Computed values

Y4Co2InGa3 [Cm, monoclinic] (ε_[010] = -1.5%, uniaxial) was studied in r2SCAN, where its d_max from Co to its first coordination shell equals 3.059 Å.
FeCoSi [Pnma, orthorhombic] (+2.4% biaxial strain parallel to (010)) was studied in PBEsol, where its d_max from Co to its first coordination shell equals 2.788 Å and its (010) out-of-plane strain equals -1.925 %.
NiCo3Si8 [Cmmm] (-0.8% biaxial strain in the (001) plane) was studied in r2SCAN, where its d_max from Co to its first coordination shell equals 2.299 Å and its (001) out-of-plane strain equals 0.668 %.
Within PBEsol, Mn2Fe4CoNi5 [Pmm2] (+0.5% uniaxial strain along [010]) is found to have a d_max from Co to its first coordination shell of 2.482 Å and a mean ε_trans of -0.195 %.
Ti3Co2Si3 [Cmcm, orthorhombic] (ε_[010] = +2.4%, uniaxial) was studied in r2SCAN, where its d_max from Co to its first coordination shell equals 2.330 Å and its mean ε_trans equals -0.683 %.
MnCoNi6 [Pmm2, orthorhombic] (ε_[001] = +0.75%, uniaxial) was studied in PBEsol, where its d_max from Co to its first coordination shell equals 2.477 Å and its mean ε_trans equals -0.213 %.
Within PBEsol, FeCo3Pd3 [Imm2, orthorhombic] (under an applied pressure of 12 GPa) is found to have a d_max from Co to its first coordination shell of 2.820 Å and a relative change in volume ΔV/V0 of -4.911 %.
SiCoGe [Pnma] (+2% uniaxial strain along [010]) was studied in r2SCAN, where its d_max from Co to its first coordination shell equals 2.538 Å and its mean ε_trans equals -0.587 %.
Within r2SCAN+rVV10, C16Co3CrNO14 [P2_1/m, monoclinic] (under an applied pressure of 4 GPa) is found to have a d_max from Co to its first coordination shell of 1.874 Å and a relative change in volume ΔV/V0 of -15.88 %.
Within r2SCAN, Cu3Co4Ni5 [Pmm2, orthorhombic] (under an applied pressure of 10 GPa) is found to have a d_max from Co to its first coordination shell of 2.507 Å and a relative change in volume ΔV/V0 of -4.629 %.
Within PBEsol, RuCoNiCu2Al5 [Amm2] (-3.6% uniaxial strain along [001]) is found to have a d_max from Co to its first coordination shell of 3.042 Å and a mean ε_trans of 1.083 %.
RuCo2Ni [Cm, monoclinic] (+3% biaxial strain parallel to (010)) was studied in PBEsol, where its d_max from Co to its first coordination shell equals 2.601 Å and its (010) out-of-plane strain equals -1.635 %.
Within PBEsol, MnCo4Pt [P2/m, monoclinic] (ε_[100] = +4.5%, uniaxial) is found to have a d_max from Co to its first coordination shell of 2.630 Å and a mean ε_trans of -1.117 %.
Sc2CoGaGe [C2/m] (-4.5% uniaxial strain along [100]) was studied in r2SCAN, where its d_max from Co to its first coordination shell equals 2.522 Å and its mean ε_trans equals 1.380 %.
V5Co [Cmmm, orthorhombic] (-0.75% biaxial strain parallel to (001)) was studied in r2SCAN, where its d_max from Co to its first coordination shell equals 2.559 Å and its (001) out-of-plane strain equals 1.072 %.
CoGaGe [Pnma, orthorhombic] was studied in r2SCAN, where its d_max from Co to its first coordination shell equals 2.670 Å.
Within r2SCAN, CoRuP2 [P2_1/m, monoclinic] (ε_[010] = +0.5%, uniaxial) is found to have a d_max from Co to its first coordination shell of 2.912 Å and a mean ε_trans of -0.139 %.
Within r2SCAN, Co3PdTe8 [C2/m, monoclinic] (ε_[010] = -0.8%, uniaxial) is found to have a d_max from Co to its first coordination shell of 2.574 Å and a mean ε_trans of 0.297 %.
CoNiAl3 [Imm2, orthorhombic] (-0.5% biaxial strain parallel to (100)) was studied in r2SCAN, where its d_max from Co to its first coordination shell equals 2.436 Å and its (100) out-of-plane strain equals 0.378 %.